First-principles data

Within HISS, an O vacancy with 2 N in place of 2 O beside it near the interface of amorphous HfO2 on amorphous In2O3 (0.6 Å into the amorphous In2O3 from interface 1) (remark: one site in one model; shallow levels aren't counted; the defect moves or rebonds away from this site; a nearby site is lower; a lower state of another sort isn't counted; includes a wider rearrangement of the stack) is found to have a stable charge with the Fermi level at the VBM of amorphous In2O3 of 4 e and a stable charge with the Fermi level at the CBM of amorphous In2O3 of 2 e.